Simulation summary

When Nb2MoCo9 (R3m) is calculated with SevenNet-l3i5 (machine-learned potential), the average volume per atom is 11.9 A^3/atom. When $\mathrm{Pd_{Pt}}$ in platinum telluride PtTe (R-3m) (1/14 substitution) is calculated with PBE+D3(BJ), the substitutional energy is 0.12 eV. We ran PBE on $\mathrm{Na_{Li}}$ (3-fold site) in lithium hafnium tungsten oxide Li$_{2}$HfWO$_{6}$ (R3) (1/8 substitution) and found that its cell parameter a is 5.272 Å, its unit cell dimension c is 13.90 Å, its ⟨d$_{NN}$⟩ (dopant site, 3-fold coordination) is 2.197 Å and its relative change in volume per atom is 2.190 %. We ran r²SCAN on $\mathrm{B_{C}}$ (next to 3 Ti and 3 Zr) in zirconium titanium carbide ZrTi$_{2}$C$_{3}$ (P-3m1) (1/12 substitution) and found that its substitutional energy is 1.37 eV. We ran LDA on ClCs$_{3}$O (P6$_{3}$/mmc) and found that its electron effective mass is 0.36 mₑ. We ran PBE on $\mathrm{V_{C}}^{×}$ in ordered Sn$_{0.75}$Si$_{0.25}$C (P-43m) (32-atom cell, μ$_{i}$ = μ$_{i}$(pure element)) (remark: doubtful: it includes the strain energy of another functional's geometry) and found that its energy of formation is 1.34 eV. We ran HSE06@PBE on ordered Hf$_{0.5}$Zr$_{0.5}$SSe (Cm) and found that its theoretical E$_{g}$ (direct) is 1.506 eV. When Nd2SbO2 (I4/mmm) is calculated with SevenNet-l3i5 (machine-learned potential), the E$_{form}$ is -2.60 eV/atom. When the (1 1 0) surface plane of carbon (Fd-3m) (hydrogen-terminated film, 3.8 Å thick) is calculated with BLYP, the excess energy per unit surface area vs. the bulk and free H$_{2}$ molecules is -0.898 J/m2. We ran rSCAN on the (100) surface of Al2PAs (Pmn21) (9.9 Å film) (remark: doubtful: it includes the strain energy of another functional's geometry) and found that its surface energy per unit area is 0.94 J/m2. We ran PET-OMat-S (machine-learned potential) on CN$_{3}$Nb$_{4}$ (Pm-3m) (remark: doubtful: the cell and its end members may not have kept one structure) and found that its ΔE$_{mix}$ vs. Fm-3m NbC and Fm-3m NbN is -13.69 meV per atom. When the (100) surface of O'3-NaNiO2 (C2/m) (10.0 Å film) is calculated with PBEsol, the ionization potential is 5.11 eV. When $\mathrm{Si_{Sn}}^{×}$ (next to 4 Sn) in ordered Si$_{0.5}$Sn$_{0.5}$ (P3m1) (simulation box of 24 atoms) is calculated with r²SCAN, the mean density of states in a window of roughly ±0.4 eV centred on E$_{F}$ is 0.114 states/eV per atom. When the (1 1 0) surface plane of ordered TaGa$_{0.5}$Al$_{0.5}$ (Pmmm) (4.6 Å thick) is calculated with PBEsol, the mean density of states in a window of roughly ±0.2 eV centred on E$_{F}$ is 0.765 states/eV per atom. When the (0 1 0) surface plane of CCr$_{2}$NNb$_{2}$ (P2$_{1}$/m) (6.1 Å thick) is calculated with PBEsol (remark: doubtful: a missing or small moment may come from starting with too little spin, or none), the smallest interatomic separation is 1.884 Å. When $\mathrm{Cd_{Ga}}$ (next to 1 In and 3 Se) in ordered In$_{0.5}$Ga$_{0.5}$Se$_{0.75}$Te$_{0.25}$ (P3m1) (1/8 substitution) is calculated with r2SCAN+D3(BJ) (remark: doubtful: the moment doesn't fit the electron count, so bands are partly filled on this k-mesh), the total spin moment per cell is 0.555 Bohr magnetons and the maximum local spin moment is 0.029 Bohr magnetons.